Calculated properties

| Crystal | Case | Method | Remark | Result |
|---|---|---|---|---|
| amorphous HfO2 with 6.7 OH/nm² | reaction HfCp2Cl2 → Hf(C5H5)2Cl* + Cl* (HfCp2Cl2 = dichlorobis(cyclopentadienyl)hafnium), 1.19 nm² cell | optB88-vdW//r²SCAN+rVV10 | r2SCAN+rVV10 missed its lab check on barriers; a lower path may exist; one patch of a glass that a learned potential made | Ea from the adsorbed state 0.70 eV; ΔE‡ relative to the separated reactants -0.80 eV |
| amorphous SiO2 with 4.1 OH/nm² | reaction O-H* + Mo(C6H6)2 → O-Mo(C6H6)(C6H6·H)* at a full inhibitor layer of acetic acid (bound by AcOH + OH* → C2H3O2* + H2O; 3.4 per nm²), 1.45 nm² cell | HSE06-D3(BJ)//r²SCAN+rVV10 | not checked against measurements; one patch of a glass that a learned potential made; the slab has a lower form | Ea from the adsorbed state 2.96 eV |
| otherwise H-passivated Si(001)-2×1 surface | reaction SiCl4(g) → SiCl3* + Cl* (dissociative adsorption) at the two atoms of one dimer (bare Si and bare Si), 2.36 nm² cell | HSE06-D3(BJ)//r²SCAN+rVV10 with a ωB97M-V cluster correction | r2SCAN+rVV10 missed its lab check on barriers | activation barrier from the adsorbed state 0.37 eV; ΔETS with reactants at infinite separation as reference -0.15 eV; reverse barrier 2.61 eV; effective energy barrier (largest climb from any state to any later state on the path) 0.37 eV |
| (2×1)-reconstructed Si0.5Ge0.5(100) surface with each dimer atom terminated by one hydrogen atom | etch step (*GeH)(*Si)2SiF + HF(g) + H2O(g) → (*GeH)(*Si)SiF2 + *SiH + H2O(g) (HF breaking the Si-Si back bond, with H2O as the proton's relay), at the Si that starts bonded to F at 1.62, Si at 2.35, Si at 2.36 and Ge at 2.46 Å, whose 2.36 Å bond breaks, 1.22 nm² cell | rev-vdW-DF2//r²SCAN+rVV10 | r2SCAN+rVV10 missed its lab check on barriers; one random arrangement of the alloy | energy barrier from the adsorbed reactants to the transition state 1.17 eV; saddle-point energy relative to the separated-reactant asymptote 0.30 eV; Ea,rev (from adsorbed products) 1.45 eV |
| clean TiN (100) facet | reaction BuSH → SBu* + H* (by S-H scission, with the H going to the surface's N; BuSH = butanethiol), 1.16 nm² cell | r²SCAN+rVV10 | this method missed its lab check on barriers | Ea from the adsorbed state 0.28 eV; ΔE‡ relative to the separated reactants -0.78 eV |
| β-Si3N4(0001) bearing 6.0 NH2 groups and 6.0 NH groups per nm² | reaction N-MoCl4* + NH3 + NH3 → N-MoCl3(NH2)* + NH3·HCl (co-reactant's ligand exchange; following N-H* + MoCl5 → N-MoCl4* + HCl; the grafted Mo is bonded to one N of the surface; one surface proton has also moved), 1.50 nm² cell | RPBE//r²SCAN+rVV10 | r2SCAN+rVV10 missed its lab check on barriers; the saddle may be that of another motion | activation barrier from the adsorbed state 0.92 eV; ΔETS with reactants at infinite separation as reference 0.46 eV; reverse activation energy from an intermediate 0.64 eV |
| hydroxyl-covered α-Al2O3(0001) surface bearing 15.3 bridging OH groups nm⁻² | reaction O-H* + SiMe3(OMe) → O-SiMe3* + MeOH (first ligand exchange), 1.37 nm² cell | ωB97M-V//r²SCAN+rVV10 | r2SCAN+rVV10 missed its lab check on barriers | activation barrier from the adsorbed state 1.69 eV; ΔETS with reactants at infinite separation as reference 0.93 eV; reverse activation energy from an intermediate 0.16 eV; effective energy barrier including the desorption step (largest climb from any state to any later state) 2.25 eV |